DFT results

Calculations on an In atom (bonded to 5 O at 2.07 to 2.33 Å) (the lower in coupling of 2 such) in amorphous InGaZnO₄ generated with a cooling rate of 270 K/ps (quenched structure 4, no defects) with HSE06 on r2SCAN geometries (remark: such values missed their lab check, which had only other elements; a learned potential made the glass) yield a quadrupole coupling C_Q of ¹¹⁵In of 158 MHz. Calculations on an In atom (bonded to 6 O; 2.76 Å from the defect) at an O vacancy holding two H (charge +2; as one H on metal and a hydroxyl; the missing O was bonded to 4 In; nearest metals In at 1.9 Å, In at 2.2 Å, In at 2.3 Å, In at 2.5 Å and In at 3.7 Å) in amorphous In2O3 with r2SCAN (remark: such values missed their lab check, which had only other elements; a learned potential made the glass; the sign means little, as η is near 1) yield a quadrupole coupling C_Q of ¹¹⁵In of -202 MHz and a field-gradient asymmetry η of 0.92.